Simulation summary

- amorphous indium gallium oxide with an atomic In:Ga ratio of 1:5, Ga atom (bonded to 4 O at 1.82 to 1.85 Å), defect-free, melt-quenched sample 8: LAK on r²SCAN geometries (remark: such values missed their lab check; a learned potential made the glass) nuclear quadrupole coupling constant C_Q of ⁷¹Ga -10.5 MHz
- amorphous gallium zinc oxide with an atomic Ga:Zn ratio of 5:1, Ga atom (bonded to 4 O at 1.77 to 1.93 Å), defect-free, melt-quenched sample 3: LAK on r²SCAN geometries (remark: such values missed their lab check; a learned potential made the glass) nuclear quadrupole coupling constant C_Q of ⁷¹Ga -33.0 MHz